Simulation summary

Compound; Symmetry; Case; Theory; Remark; Result; experiment
InGa2Se3; Cmcm; -; r²SCAN+rVV10; -; net moment 0.00 μB per atom; -
Li4Y3Si4; Immm; -; r²SCAN, from the optical spectrum; -; plasma energy of the free electrons 2.70 eV; -
Cs2NiSb2; Cmcm; -; HSE06 hybrid DFT; -; calculated band gap 1.37 eV; -
Sm6Mn3Sb4O6; Immm; -; r2SCAN meta-GGA; 4f moments left out; "largest atomic moment 3.97 μB; magnetisation 0.00 T; size of the spin polarisation at Fermi level 0.0 %; lead of parallel spins over the best other order -336 meV per magnetic atom"; -
Na4Al3Si3O12(NO3); Ccc2; -; r2SCAN meta-GGA; -; "electronic permittivity 2.21; lowest optical vibration -42 cm⁻¹; highest vibration at Γ, with the longitudinal shift 1428 cm⁻¹"; -
Ba2YIrO6; Fm-3m; -; r2SCAN meta-GGA; -; "width of the clear window above the lowest plasmon 1.23 eV; width of the hyperbolic range of photon energy 0.00 eV; chroma C* 9; lightness L* 51; redness a* -5; yellowness b* -7"; -
tetragonal bismuth(III) oxybromide; P4/nmm; -; HSE06+D3; -; "calculated least direct gap 3.30 eV; density 8.45 g/cm³"; smallest direct gap 3.0 eV (293 K, optical absorption), density 8.082 g/cm³ (tetragonal, 288 K)
Rb2(NO3)Cl; R3m; -; DFT (PBEsol); -; calculated least direct gap 3.05 eV; -
KTaN2; Pna21; temperature: 300, bands: hse06, carriers: holes, doping: 19; AMSET (r²SCAN's bands fitted to HSE06's, with spin-orbit coupling); -; "Seebeck coefficient with 10¹⁹ holes per cm³ at 300 K by AMSET 254 μV/K; peak power factor with holes at 300 K by AMSET 3.4 μW/(cm K²); peak figure of merit with holes at 300 K for an assumed lattice 0.10"; -
P2O5; Fdd2; -; HSE06 hybrid DFT; -; calculated least direct gap 7.67 eV; -
YbAgSn; P-6m2; -; r2SCAN meta-GGA; -; net moment 0.00 μB per atom; -
titanium nitride fluoride; P21/c; -; DD-r²SCANH; -; excess of the least direct gap over the band gap by DD-r2SCANH 0.46 eV; -